{"compound": "N at a subsurface interstitial site of Ir(111)", "system": "least strongly bound atom of the N adlayer (5.2 nm⁻², 3 per cell), lowest-energy site at a depth of up to 2.15 Å, other adatoms remaining on the surface", "method": "rev-vdW-DF2", "remark": "this method missed its lab check on pure metals; reference state: metastable, as a structure with two adatoms bonded lies lower", "energy relative to the adsorbed state N* [eV]": 1.83}